Calculated properties

RbPdF₆ (rubidium palladium fluoride), (11-20) surface slab, roughly 8 angstroms thick, using the ordered phase's crystallographic axes, outermost fluorine atoms replaced by bromine / WC (remark: doubtful: the average over energy may be far from the value at the Fermi level itself, and can even change the other way) / density of states within about 0.2 eV of the Fermi energy 0.685 states/eV per atom
SrFeN2 [P21/c], (001) surface, 12.3 Å film / HSE06 (remark: doubtful: it includes the strain energy of another functional's geometry) / γ_surf 0.8 J/m^2
2H-CuAlO₂ [P6₃/mmc] / SCAN0 / calculated maximum bandgap in the neighbourhood of the Fermi energy 4.695 eV / calculated E_gap (HOMO-LUMO) 4.695 eV
Y6Bi2Sb3Te [C2/m] / optPBE-vdW / density of states within about 0.4 eV of the Fermi energy 0.239 states/eV per atom